* orthorhombic ZrTiSi2 [Pmn21]: DFT (PBE) bulk elastic modulus 143 GPa